Computed values

FeRu (Fd-3m, cubic), (001) slab, t_film = 3.7 Å | DFT (PBEsol) (remark: not the ground state) | mean nearest-neighbour distance 2.422 Å | film thickness t from the outermost nuclear positions 1.710 Å | min. internuclear distance 2.386 Å
defect stannite zinc thiogallate, (101) slab, t_film = 9.3 Å | DFT (PBEsol) | mean nearest-neighbour distance 2.222 Å | film thickness t from the outermost nuclear positions 8.413 Å | min. internuclear distance 2.143 Å
HfTi4N5 (I4/m, tetragonal), (001) slab, t_film = 8.7 Å | DFT (PBE) | mean nearest-neighbour distance 2.048 Å | film thickness t from the outermost nuclear positions 6.561 Å | min. internuclear distance 1.973 Å
wurtzite indium nitride (P63mc, hexagonal), (10-10) slab, t_film = 9.2 Å | DFT (PBEsol) | mean nearest-neighbour distance 2.093 Å | film thickness t from the outermost nuclear positions 7.176 Å | min. internuclear distance 2.040 Å
MnP-type nickel monosilicide, (100) slab, t_film = 10.2 Å | DFT (PBEsol) | mean nearest-neighbour distance 2.264 Å | film thickness t from the outermost nuclear positions 9.199 Å | min. internuclear distance 2.227 Å
Ga3Al2Sb5 (Imm2, orthorhombic), (100) slab, t_film = 4.3 Å | DFT (PBEsol) | mean nearest-neighbour distance 2.610 Å | film thickness t from the outermost nuclear positions 2.777 Å | min. internuclear distance 2.600 Å
GaAl4As5 (I-4, tetragonal), (100) slab, t_film = 18.0 Å | DFT (PBEsol) | mean nearest-neighbour distance 2.472 Å | film thickness t from the outermost nuclear positions 17.01 Å | min. internuclear distance 2.433 Å
In2AlP2Sb (Imm2, orthorhombic), (010) slab, t_film = 4.3 Å | DFT (r2SCAN) | mean nearest-neighbour distance 2.462 Å | film thickness t from the outermost nuclear positions 5.586 Å | min. internuclear distance 2.363 Å
TaPO (P21/c, monoclinic), (010) slab, t_film = 5.7 Å | DFT (PBE) | mean nearest-neighbour distance 2.032 Å | film thickness t from the outermost nuclear positions 4.044 Å | min. internuclear distance 1.828 Å
TiNiCu (I4mm, tetragonal), (110) slab, t_film = 8.9 Å | DFT (PBE) | mean nearest-neighbour distance 2.465 Å | film thickness t from the outermost nuclear positions 6.694 Å | min. internuclear distance 2.384 Å
RuPdZnPb (P4mm, tetragonal), (110) slab, t_film = 9.1 Å | DFT (PBEsol) | mean nearest-neighbour distance 2.633 Å | film thickness t from the outermost nuclear positions 7.612 Å | min. internuclear distance 2.576 Å
Mo3CrN4 (P-6m2, hexagonal), (11-20) slab, t_film = 5.6 Å | DFT (PBE) (remark: doubtful) | mean nearest-neighbour distance 2.023 Å | film thickness t from the outermost nuclear positions 4.160 Å | min. internuclear distance 1.927 Å
B20 cobalt monosilicide (P213, cubic), (001) slab, t_film = 4.4 Å | DFT (PBEsol) | mean nearest-neighbour distance 2.271 Å | film thickness t from the outermost nuclear positions 2.833 Å | min. internuclear distance 2.257 Å
CoAlO3 (R-3, rhombohedral), (0001) slab, t_film = 4.3 Å | DFT (PBEsol) | mean nearest-neighbour distance 1.761 Å | film thickness t from the outermost nuclear positions 2.712 Å | min. internuclear distance 1.730 Å
ZrV2N3 (P-3m1, trigonal), (10-10) slab, t_film = 5.2 Å | DFT (r2SCAN) | mean nearest-neighbour distance 1.903 Å | film thickness t from the outermost nuclear positions 4.188 Å | min. internuclear distance 1.844 Å
KMo3Te3 (P63/m), (0001) surface, 9.1 Å film | DFT (PBEsol) | mean nearest-neighbour distance 2.785 Å | film thickness t from the outermost nuclear positions 7.062 Å | min. internuclear distance 2.407 Å
MoN (P63/mmc), (11-20) surface, 4.3 Å film | DFT (PBE) | mean nearest-neighbour distance 2.072 Å | film thickness t from the outermost nuclear positions 2.737 Å | min. internuclear distance 2.045 Å
PtNiGeSi, slab cut parallel to the (110) plane, ~7 Å thick ({110} of the parent tetragonal lattice), outermost Ge replaced by Ti | DFT (PBEsol) | mean nearest-neighbour distance 2.346 Å | thickness between the outermost atoms 4.958 Å | distance from a substituted site to the nearest host atom in the film 2.331 Å
Co3Pd2, slab cut parallel to the (001) plane, around 8 Å thick, {210} surface in the parent cubic setting, substitutional Cu on the outermost Pd sites | DFT (PBEsol) | mean nearest-neighbour distance 2.397 Å | thickness between the outermost atoms 6.926 Å | distance from a substituted site to the nearest host atom in the film 2.370 Å
NiFe (R-3m, rhombohedral), (10-10) slab, t_film = 5.0 Å | DFT (PBEsol) | mean nearest-neighbour distance 2.414 Å | film thickness t from the outermost nuclear positions 4.147 Å | min. internuclear distance 2.391 Å
ZrTiO4, (100) film, about 10 Å thick, with Se for the outermost O | DFT (PBEsol) | mean nearest-neighbour distance 1.965 Å | thickness between the outermost atoms 11.09 Å | distance from a substituted site to the nearest host atom in the film 2.577 Å
InGaBi2 (P-4m2), (001) surface, 4.8 Å film | DFT (PBEsol) | mean nearest-neighbour distance 2.995 Å | film thickness t from the outermost nuclear positions 3.610 Å | min. internuclear distance 2.995 Å
In5As3Sb2 (I-4m2, tetragonal), (100) slab, t_film = 8.9 Å | DFT (r2SCAN) | mean nearest-neighbour distance 2.689 Å | film thickness t from the outermost nuclear positions 7.538 Å | min. internuclear distance 2.611 Å
Ta6C5Si (C2/m, monoclinic), (100) slab, t_film = 4.9 Å | DFT (PBE) | mean nearest-neighbour distance 2.178 Å | film thickness t from the outermost nuclear positions 3.141 Å | min. internuclear distance 2.076 Å